DFT results

According to PBEsol+DMFT, C6 Nb1 Si5 (space group P3m1, trigonal) has a largest lasting moment of a d shell in the paramagnet of 0.212 μB, a largest instantaneous moment of a d shell of 1.641 μB and a mass enhancement of the quasiparticles of 1.101.
At the PBEsol+DMFT level, TiTaMo2O6 (space group R3) (on the lattice of TiVMo2O6) shows a largest lasting moment of a d shell in the paramagnet of 1.470 μB and a largest instantaneous moment of a d shell of 2.054 μB.
At the PBEsol+DMFT level, B2 N1 Ni2 Sr1 (space group I4/mmm, tetragonal) (at the lattice parameters of SrRh2B2N) shows a largest lasting moment of a d shell in the paramagnet of 0.069 μB, a largest instantaneous moment of a d shell of 1.022 μB and a mass enhancement of the quasiparticles of 1.217.
At the PBEsol+DMFT level, Ir1 V3 Zr2 (space group R-3m, rhombohedral) shows a largest lasting moment of a d shell in the paramagnet of 0.159 μB, a largest instantaneous moment of a d shell of 1.908 μB and a mass enhancement of the quasiparticles of 1.206.
At the PBEsol+DMFT level, C1 Nb1 Sn1 V1 (space group P-3m1, trigonal) shows a largest lasting moment of a d shell in the paramagnet of 0.188 μB, a largest instantaneous moment of a d shell of 1.819 μB and a mass enhancement of the quasiparticles of 1.180.
At the PBEsol+DMFT level, Co2 Ge2 Y1 (space group I4/mmm, tetragonal) shows a largest lasting moment of a d shell in the paramagnet of 0.206 μB, a largest instantaneous moment of a d shell of 1.411 μB and a mass enhancement of the quasiparticles of 1.340.
According to PBEsol+DMFT, Co4 Ge1 Mn3 (space group I4/mmm, tetragonal) ((100) biaxial strain, ε = -0.8%) has a largest lasting moment of a d shell in the paramagnet of 3.339 μB and a largest instantaneous moment of a d shell of 3.534 μB.
At the PBEsol+DMFT level, Co3Al (space group Fm-3m) shows a largest lasting moment of a d shell in the paramagnet of 1.522 μB, a largest instantaneous moment of a d shell of 1.836 μB and a mass enhancement of the quasiparticles of 4.347.